DFT results

Crystal	Symmetry	Method	Result
Sc₂Te₃ (scandium(III) telluride)	P3̄1c	r2SCAN+rVV10	in-plane (ab) hole effective mass 0.23 mₑ; c-axis hole effective mass 0.51 mₑ
TaCuS₃	P2₁/m	r2SCAN+rVV10	hole mass along the b-axis 0.72 mₑ; mh* normal to the bc plane 1.1 mₑ; c-axis hole effective mass 2.0 mₑ
Cd2Ge2As3P	C2	r2SCAN+rVV10	hole effective mass at 15° from the a* axis 0.12 mₑ; hole mass along the b-axis 0.40 mₑ; hole eff. mass (15° from c) 0.41 mₑ
Ca₄Sb₃	Pbam	r2SCAN+rVV10	hole mass along the b-axis 0.63 mₑ; mh* along a 1.4 mₑ; c-axis hole effective mass 3.0 mₑ
TiOF (titanium(III) oxyfluoride)	P2/m	r2SCAN+U	hole mass along the b-axis 4.4 mₑ; effective mass of holes at an angle of 7° to [101] 4.9 mₑ; effective mass of holes at an angle of 25° to [101̄] 8.9 mₑ
C₈H₂₄N₇Ta	C2/m	r2SCAN+rVV10	mh* along a 8.0 mₑ; hole mass along the b-axis 16 mₑ; hole effective mass perpendicular to the ab plane 20 mₑ
CuCs₂H₃	P6₃/mmc	r2SCAN+rVV10	in-plane (ab) hole effective mass 1.0 mₑ; c-axis hole effective mass 1.9 mₑ
MgCa₂AsP	Cmc2₁	r2SCAN	mh* along a 1.1 mₑ; hole mass along the b-axis 1.4 mₑ; c-axis hole effective mass 1.5 mₑ
Ni₂Li₄OF₇	Cm	r2SCAN+U	hole mass along the b-axis 1.7 mₑ; effective hole mass along a direction tilted 21° from the normal to the a–b plane 8.0 mₑ
Mn₂O₂H₂BrCl	P3m1	r2SCAN+U+rVV10	in-plane (ab) hole effective mass 2.2 mₑ
C₈H₅BrO₃	P2₁/c	r2SCAN+rVV10	effective mass of holes at an angle of 31° to [101̄] 5.8 mₑ; effective mass of holes at an angle of 27° to [101] 12 mₑ; hole mass along the b-axis 12 mₑ
Ba₃Na₃SbAs₂	P6̄2m	r2SCAN+rVV10	in-plane (ab) hole effective mass 0.90 mₑ; c-axis hole effective mass 0.20 mₑ
CaI₂·6H₂O	P321	r2SCAN+rVV10	c-axis hole effective mass 0.34 mₑ
C₃₀H₄₀S₈	P1̄	r2SCAN+rVV10	hole effective mass at 17° from the a* axis 1.7 mₑ; hole eff. mass (6° from c) 8.9 mₑ; hole effective mass at 2° from the normal to the ac plane 46 mₑ
CdB₂O₆H₄	C2/c	r2SCAN	hole eff. mass (11° from a) 0.78 mₑ; hole mass along the b-axis 2.1 mₑ; effective hole mass along a direction tilted 11° from the normal to the a–b plane 4.1 mₑ
C₂H₆Ag₂N₁₂	C2/c	r2SCAN+rVV10	hole eff. mass (20° from c) 1.3 mₑ; hole effective mass at 20° from the a* axis 2.1 mₑ; hole mass along the b-axis 3.1 mₑ